In2TeS4 (I4/m) was studied in PBEsol, where its E_form equals -0.4 eV per atom.
VRu2Zn (P4/mmm) was studied in r2SCAN+SOC, where its E_form equals -0.3 eV per atom.
Within r2SCAN+rVV10, Ru3Ni2Al5 (P2/m) (remark: doubtful: it includes the strain energy of another functional's geometry) is found to have an E_form of -0.8 eV per atom.
TiNiGeSi (Pmn21) was studied in MS1 (remark: doubtful: it includes the strain energy of another functional's geometry), where its E_form equals -0.4 eV per atom.